Task: estimate the r2SCAN+rVV10 result for tetragonal (P4mm) KNbO₃(001) sandwiched between NiO₂-terminated LaNiO₃(001) electrodes under short-circuit conditions (17 cation planes thick, ending in KO, cubic perovskite LaNiO3 strained to fit the film, abrupt single-domain model, planes counted from the interface that the polarization points away from) (remark: not checked against measurements).
Answer: electronic density of states D(EF) in cation layer 1 0.013 per eV per cation, electronic density of states D(EF) in cation layer 2 0.014 per eV per cation, electronic density of states D(EF) in cation layer 3 0.0081 per eV per cation, electronic density of states D(EF) in cation layer 4 0.0028 per eV per cation, electronic density of states D(EF) in cation layer 5 0.0037 per eV per cation and electronic density of states D(EF) in cation layer 6 0.00083 per eV per cation

Task: estimate the r2SCAN+rVV10 result for a shorted metal-ferroelectric-metal structure of Pca2_1 Hf₀.₅Zr₀.₅O₂(001) with Ti-terminated TiN(111) as top and bottom electrodes (10 cation planes thick, ordered alloy, rock-salt TiN strained to fit the film, abrupt single-domain model, polarization counted from cubic fluorite, planes counted from the interface that the polarization points away from) (remark: not checked against measurements; the film became distorted at an interface).
Answer: electronic density of states D(EF) in cation layer 1 0.23 per eV per cation, electronic density of states D(EF) in cation layer 2 0.013 per eV per cation, electronic density of states D(EF) in cation layer 3 0.0018 per eV per cation, electronic density of states D(EF) in cation layer 4 0.00017 per eV per cation, electronic density of states D(EF) in cation layer 5 6.2e-05 per eV per cation and electronic density of states D(EF) in cation layer 6 0.00023 per eV per cation

Q: What does r2SCAN+rVV10 give for a polar o-phase (Pca21) Hf₀.₅Zr₀.₅O₂(001) capacitor with NiO₂-terminated LaNiO₃(001) top and bottom electrodes shorted together (8 cation planes thick, ordered alloy, cubic perovskite LaNiO3 strained to fit the film, abrupt single-domain model, polarization counted from cubic fluorite, planes counted from the interface that the polarization points away from) (remark: not checked against measurements; the electrode is strained by up to 6.2%; an electrode reconstructed)?
A: The electronic density of states D(EF) in cation layer 1 is 0.017 per eV per cation, the electronic density of states D(EF) in cation layer 2 is 0.0082 per eV per cation, the electronic density of states D(EF) in cation layer 3 is 0.0048 per eV per cation, the electronic density of states D(EF) in cation layer 4 is 0.0013 per eV per cation, the electronic density of states D(EF) in cation layer 5 is 0.00067 per eV per cation and the electronic density of states D(EF) in cation layer 6 is 0.00056 per eV per cation.